DFT results

At the r2SCAN+rVV10 level, Pb1 Pt1 Tl1 [F-43m, no. 216] shows a shear modulus of 23 GPa and a Young's modulus of 63 GPa.
According to r2SCAN+rVV10, Al4 As6 Br2 Mg3 S8 [P-3m1, no. 164] has a density of 3.32 g/cm³ and a cohesive energy of 3.93 eV/atom.